compound & symmetry & case & theory & E$_{form}$ [eV per atom] \\
\hline
Ga$_5$Al$_2$N$_7$ & #44 & Imm2 ordering, 29% unlike pairs & PET-OMAD-S (machine-learned potential) & -0.85 \\